First-principles data

compound, symmetry, case, functional, binding energy of the lowest zero-momentum exciton [eV], first bright exciton energy E_X [eV]
InAlS2(100), "C2, no. 5", 5.0 Å film, HSE06+BSE, 1.312, 2.349